Within HSE, CaPbCdO2ICl (space group Cm) (remark: doubtful: it includes the strain energy of another functional's geometry) is found to have a mixing energy relative to CaPbCdO2Cl2 and CaPbCdO2I2 in the Cm structure of -5.419 meV per atom.